DFT results

* In4GaPAs4(010) surface in Cm, 6.3 Å thin film: DFT (PBEsol) ionization potential 5.0 eV
* scheelite-type CsTcO4 in I41/a, (100) surface, 9.0 Å film: r2SCAN meta-GGA ionization potential 7.5 eV